Calculated properties

[PBEsol] ordered Mg0.5Zn0.5O (space group Cm): total energy with respect to the Cm configuration with 56% unlike-atom pairs = 0.726 meV atom⁻¹